Simulation summary

When the band of the rock of CH3 bonded to Si (the highest in wavenumber of 3 such; 3 modes per cell) at the reacting site after the step O-H* + SiMe3(NMe2) → O-SiMe3* + HNMe2 on amorphous InGaZnO4 with 6.9 OH per nm² (1.2 nm² cell) is calculated with rev-vdW-DF2 (remark: not checked against measurements; one small patch, and a learned potential made the glass; the product may have lower forms), the IR intensity per cell with the field normal to the surface is 43 km/mol.
When a surface Hf atom (bonded to 5 O, and to 2 F of the adsorbate; 0.8 Å below the adsorbate-free surface's top heavy atom) beside intact adsorbed WF6 on pristine monoclinic HfO2(001) (coverage 0.95 per nm²) is calculated with r2SCAN ΔSCF on r2SCAN+rVV10 geometries (remark: its lab check passed, but had no case like this; the surface is metastable, as it has a lower form; at best metastable, as a reacted form is lower; a bond of the surface opens; less sure for a transition metal in a compound), the ΔBE(Hf 4f7/2) vs. the substrate peak is 0.27 eV, the Hf 4f7/2 initial-state shift vs. the substrate line is 0.02 eV and the final-state (screening) contribution to the Hf 4f7/2 binding energy shift from the substrate line is 0.25 eV.
When a Si–Sr defect pair (SiZr–SrZr) in monoclinic ZrO2 in P2_1/c, #14 (charge -1, spin 1/2, about C1 symmetry, nucleus: O with 1 O at 2.11 Å and 3 Zr at 2.17 to 2.27 Å, with the most spin) is calculated with DD-PBE0 on HSE06 geometries (remark: this charge is never the stable one), the ¹⁷O Fermi contact term is -65.0 MHz, the axial component of the ¹⁷O hyperfine tensor, (A∥ − A_iso)/2 is -104 MHz, the ¹⁷O quadrupole coupling constant is -10.5 MHz and the ∫(ρ↑ − ρ↓) dV over the atom's Voronoi cell is 0.657 electrons.
We ran LDA on r2SCAN+rVV10 geometries on a freestanding (110)-oriented rutile TiO2 (P42/mnm) film 6 cation layers thick (2×1 cell, bare, doped with 1 Mg for Ti and 1 O vacancy per 38 Å² cell, dopants in the outermost cation layer) (remark: not checked against measurements) and found that its solution energy (taking up rock-salt MgO and giving off rutile TiO2) is 1.032 eV per Mg and its change in vacuum-level discontinuity on dopant incorporation (surface near the dopants minus remote surface) is -0.54 eV.
We ran r²SCAN on an N-for-C substitution at a C dangling bond with three Si back-bonds near the Al2O3/4H-SiC(0001) interface (1.0 Å into the 4H-SiC from interface 2, the C face, (000-1), of 4H-SiC against Al2O3) (remark: one site in one model; not checked against measurements) and found that its passivation reaction energy (negative if exothermic) exchanging atoms with N2 molecules and graphite (Fermi level at mid-gap of 4H-SiC) is -2.97 eV.
We ran optB88-vdW//rev-vdW-DF2 on Ni(tmeda)Cl2 adsorbed on Ni/Si-terminated NiSi(111) precovered with 5.2 CH3 per nm² (1.54 nm² cell, tmeda: tetramethylethylenediamine) (remark: the same calculation in rev-vdW-DF2 missed its lab check on clean surfaces; it may split as it lands; it binds differently on the clean surface) and found that its change in E_ads with respect to the pristine surface (positive = less strongly bound) is 1.53 eV.
We ran r²SCAN on an In atom (bonded to 6 O; 3.71 Å from the defect) at interstitial H (charge -1; as a hydroxyl; nearest metals In at 2.6 Å, In at 2.7 Å, In at 2.7 Å, In at 2.9 Å and In at 2.9 Å) in In2O3 in the amorphous state (remark: such values missed their lab check, which had only other elements; a learned potential made the glass; metals trap two of the electrons, and in HSE06 such forms are almost never as stable as charge +1; includes a lasting rearrangement of the glass) and found that its C_Q(¹¹⁵In) is 120 MHz and its η (EFG) is 0.49.
We ran HSE06 on an As–Mn defect pair (AsN–MnGa) in hexagonal GaN (charge 0, spin 2, about C3v symmetry, nucleus: Ga with 4 N at 1.92 to 1.96 Å, 3.26 Å from the atom with the most spin, mean of 6 alike) (remark: the isotropic part lacks core polarization) and found that its gallium-69 hyperfine parameter along the principal axis of weakest coupling is 15.3 MHz, its ⁶⁹Ga A-tensor eigenvalue of intermediate magnitude is 16.0 MHz and its largest-magnitude principal value of the ⁶⁹Ga hyperfine tensor is 18.8 MHz.